DFT results

With r2SCAN, we obtain for intermetallic Ta3Ni4 (I4/mmm, No. 139) an average DOS within approximately ±0.2 eV of the Fermi level of 0.466 states/eV per atom.
Calculations on the barium zirconium selenide Ba4Zr3Se10 (I4/mmm, No. 139) with HSE06 yield a V/N of 29.9 Å3/atom.